Ga substituting for W in free-standing monolayer 2H-WSe₂; DFT-HSE06 (remark: not checked against measurements); formation energy when neutral (from solid Ga and bcc W) 3.89 eV
Te substituting for S in free-standing monolayer 2H-WS₂; rev-vdW-DF2 (remark: a lower bound, as the guest's own compounds aren't counted; not checked against measurements); W-rich formation energy for charge state q = 0, with tellurium supplied from solid Te 0.10 eV; S-rich formation energy for charge state q = 0, with tellurium supplied from solid Te 1.34 eV